DFT results

The Re_Hf defect in HZO (HfZrO4) (Cmmm) was studied in DFT (r2SCAN), where its Q_Bader(Re), q = +3 equals 3.15 e, its Q_Bader(Re), q = +2 equals 2.89 e, its Q_Bader(Re), q = +1 equals 2.62 e, its Q_Bader(Re), q = 0 equals 2.31 e, its Q_Bader(Re), q = -1 equals 1.88 e and its Q_Bader(Re), q = -2 equals 1.62 e.